InGa3Se3S [P3m1], +2.25% biaxial strain in the (0001) plane, other dimensions held | PET-OMAD-S+D3(BJ) (machine-learned potential) | strain energy per atom 8.338 meV/atom | direction-averaged in-plane stress σip (positive for tension) 2.444 GPa
AgAlSSe [R3m], +1.5% biaxial strain in the (0001) plane | PET-OMAD-S+D3(BJ) (machine-learned potential) | strain energy per atom 2.493 meV/atom | direction-averaged in-plane stress σip (positive for tension) 1.383 GPa
Mg3Al2N4 [C2/c], +1.5% uniaxial strain parallel to [001] | PBE+D3(BJ) | strain energy per atom 0.974 meV/atom | uniaxial stress (tension positive) 2.041 GPa
Al3GaAs4 [P-43m], ε_biax = -0.75% in the (111) plane | PBEsol | strain energy per atom 1.344 meV/atom | direction-averaged in-plane stress σip (positive for tension) -1.218 GPa
TiGaAl [I4_1md], +1% uniaxial strain parallel to [001] | PET-OMAD-S (machine-learned potential) | strain energy per atom 0.760 meV/atom | uniaxial stress (tension positive) 1.573 GPa
α-LiAlO2, +1% uniaxial strain parallel to [0001] | r2SCAN+D3(BJ) | strain energy per atom 0.544 meV/atom | uniaxial stress (tension positive) 2.806 GPa
Mg3As2 [Pn-3m], ε_biax = +0.8% in the (001) plane | LDA | strain energy per atom 0.969 meV/atom | direction-averaged in-plane stress σip (positive for tension) 0.858 GPa
Pb2SiGe3 [Cm], +3.6% uniaxial strain parallel to [001] | PET-OMat-S (machine-learned potential) | strain energy per atom 5.337 meV/atom | uniaxial stress (tension positive) 1.640 GPa
Sb2O2ClBr, sheet, +2.4% uniaxial strain in its plane, at right angles to a shortest lattice vector | PET-OMat-S+D3(BJ) (machine-learned potential) | strain energy per atom 1.414 meV/atom | uniaxial stress (tension positive) 0.711 N/m
Ti4C3N [Pm-3m], ε_biax = +1.6% in the (001) plane | GFN1-xTB (tight binding) | strain energy per atom 7.575 meV/atom | direction-averaged in-plane stress σip (positive for tension) 7.131 GPa
MgZnSiO4 [Imma], ε_biax = -1.6% in the (001) plane | MACE-MPA-0 (machine-learned potential) | strain energy per atom 3.252 meV/atom | direction-averaged in-plane stress σip (positive for tension) -3.269 GPa
Sn2SiGeO8 [Pmmm], ε_biax = +1% in the (001) plane | PET-OMAD-S (machine-learned potential) | strain energy per atom 3.738 meV/atom | direction-averaged in-plane stress σip (positive for tension) 5.596 GPa
monoclinic ZrO2 [P2_1/c], -1.5% uniaxial strain parallel to [010] | PBEsol | strain energy per atom 1.870 meV/atom | uniaxial stress (tension positive) -3.271 GPa
Hf2Zr2N3 [R3m], ε_biax = +1.6% in the (0001) plane | PET-OMat-S (machine-learned potential) | strain energy per atom 8.939 meV/atom | direction-averaged in-plane stress σip (positive for tension) 6.362 GPa
SiGe [R-3m], -1% uniaxial strain along [11-20] | PBEsol | strain energy per atom 0.986 meV/atom | uniaxial stress (tension positive) -1.458 GPa
Cd3ZnSe2Te2 [P3m1], -4.5% uniaxial strain parallel to [0001] | PBE | strain energy per atom 11.21 meV/atom | uniaxial stress (tension positive) -2.440 GPa
Sn3Si4Ge7 [R3m], (0001) biaxial strain, ε∥ = +1.5%, ε⊥ = 0 | PBE | strain energy per atom 4.653 meV/atom | direction-averaged in-plane stress σip (positive for tension) 2.028 GPa
In3AlN4 [Pm], +1% uniaxial strain parallel to [100] | PET-OMAD-S (machine-learned potential) | strain energy per atom 1.002 meV/atom | uniaxial stress (tension positive) 2.248 GPa
ZrPtSi [Pnma], (001) biaxial strain, ε∥ = +3%, ε⊥ = 0 | MACE-MPA-0 (machine-learned potential) | strain energy per atom 35.25 meV/atom | direction-averaged in-plane stress σip (positive for tension) 10.21 GPa
W2Mo5 [C2/m], -0.5% uniaxial strain parallel to [001] | EAM (force field) | strain energy per atom 0.438 meV/atom | uniaxial stress (tension positive) -1.779 GPa
BaAuInAs2 [P3m1], -3% uniaxial strain parallel to [0001] | rev-vdW-DF2 | strain energy per atom 4.610 meV/atom | uniaxial stress (tension positive) -1.748 GPa
NaSr2SiI [P4mm], +2% [001] uniaxial strain, lateral dimensions fixed | r2SCAN | strain energy per atom 0.947 meV/atom | uniaxial stress (tension positive) 0.468 GPa
NaLiNb2O6 [R3], ε_biax = +1% in the (0001) plane | CHGNet 0.3.0 (machine-learned potential) | strain energy per atom 0.864 meV/atom | direction-averaged in-plane stress σip (positive for tension) 1.175 GPa
Ru9Pt [P-6m2], -1.5% biaxial strain in the (10-10) plane, other dimensions held | r2SCAN (remark: doubtful) | strain energy per atom 15.86 meV/atom